First-principles data

Compound; Case; Functional; Remark; Result
reaction Ru(cymene)(chd)* → Ru(cyclo[C(CH(CH2)(CH3))CHCHC(CH3)CHCH])(chd)* + H* on Ru(10-15); chd: 1,3-cyclohexadiene, cymene: p-cymene; harmonic transition-state theory on RPBE//rev-vdW-DF2; -; "lg(k_fwd/s⁻¹) at 200 °C 3.0; lg(k_fwd/s⁻¹) at 300 °C 4.6; lg(k_fwd/s⁻¹) at 400 °C 5.8; log10 of the backward rate constant in site⁻¹ s⁻¹ at 300 °C and unit coverages 6.6; reactive sticking coefficient at 300 °C (log10) 0.0"
the reaction MoO(OH)* → MoO* + OH* on Mo(111); -; harmonic transition-state theory on r2SCAN+rVV10//rev-vdW-DF2; "the same calculation in rev-vdW-DF2 missed its lab check on barriers; no saddle was found on the path"; "lg(k_fwd/s⁻¹) at 200 °C 6.4; lg(k_fwd/s⁻¹) at 300 °C 7.9; lg(k_fwd/s⁻¹) at 400 °C 9.0; log10 of the backward rate constant in site⁻¹ s⁻¹ at 300 °C and unit coverages 11.0"